First-principles data

formula; space group; functional; result
Y2Pd3Pt3; Pmmm, #47; r2SCAN; "electric field gradient V_zz at Y -1.41 ×10²¹ V/m²; EFG asymmetry parameter η at the Y site 0.89"
HoNi2B2; C2/c, #15; r2SCAN; "electric field gradient V_zz at Ni -2.47 ×10²¹ V/m²; EFG asymmetry parameter η at the Ni site 0.88; modulus of the nickel nuclear quadrupole coupling e²Qq/h 9.68 MHz; highest NQR transition frequency for Ni 5.42 MHz; electric field gradient V_zz at B 0.84 ×10²¹ V/m²; EFG asymmetry parameter η at the B site 0.58"
SrY2Se3; P-3m1; r2SCAN+rVV10; "electric field gradient V_zz at Sr -1.40 ×10²¹ V/m²; EFG asymmetry parameter η at the Sr site 0.00; modulus of the strontium nuclear quadrupole coupling e²Qq/h 10.3 MHz; highest NQR transition frequency for Sr 1.72 MHz; electric field gradient V_zz at Y 0.25 ×10²¹ V/m²; EFG asymmetry parameter η at the Y site 0.00"
C20H20CdN2O8; P-1, #2; r2SCAN+rVV10; "electric field gradient V_zz at N -7.53 ×10²¹ V/m²; EFG asymmetry parameter η at the N site 0.25; modulus of the nitrogen nuclear quadrupole coupling e²Qq/h 3.72 MHz; highest NQR transition frequency for N 3.02 MHz; electric field gradient V_zz at Cd -5.39 ×10²¹ V/m²; EFG asymmetry parameter η at the Cd site 0.48"
RbAg2BrCl2; P2_1/m, #11; r2SCAN+rVV10; "electric field gradient V_zz at Br 16.5 ×10²¹ V/m²; EFG asymmetry parameter η at the Br site 0.36; modulus of the bromine nuclear quadrupole coupling e²Qq/h 123 MHz; highest NQR transition frequency for Br 62.8 MHz"
Y2CoSb; P2_1/m, #11; r2SCAN; "electric field gradient V_zz at Co -4.07 ×10²¹ V/m²; EFG asymmetry parameter η at the Co site 0.30; modulus of the cobalt nuclear quadrupole coupling e²Qq/h 41.4 MHz; highest NQR transition frequency for Co 8.78 MHz; electric field gradient V_zz at Sb 2.00 ×10²¹ V/m²; EFG asymmetry parameter η at the Sb site 0.24"
Ca2LaPt9; R-3m, #166; r2SCAN; "electric field gradient V_zz at Ca 0.14 ×10²¹ V/m²; EFG asymmetry parameter η at the Ca site 0.00; modulus of the calcium nuclear quadrupole coupling e²Qq/h 0.141 MHz; highest NQR transition frequency for Ca 0.030 MHz; electric field gradient V_zz at La 15.2 ×10²¹ V/m²; EFG asymmetry parameter η at the La site 0.00"
LaAc2ThP4; P2/m, #10; r2SCAN+rVV10; "electric field gradient V_zz at La 1.96 ×10²¹ V/m²; EFG asymmetry parameter η at the La site 0.35; modulus of the lanthanum nuclear quadrupole coupling e²Qq/h 9.74 MHz; highest NQR transition frequency for La 2.06 MHz; electric field gradient V_zz at Th 4.06 ×10²¹ V/m²; EFG asymmetry parameter η at the Th site 0.39"